First-principles data

PET-MAD-S 1.6 (machine-learned potential) predicts that Li2AgPO4 (I-42m) has a lowest optical phonon at the zone centre (negative if imaginary) of 83.64 cm⁻¹, a mean lattice thermal conductivity at 300 K of 3.096 W/(m K), a lattice thermal conductivity across the c axis at 300 K of 3.469 W/(m K), a lattice thermal conductivity along the c axis at 300 K of 2.349 W/(m K) and a mean lattice thermal conductivity at 300 K with a single isotope of each element of 3.121 W/(m K).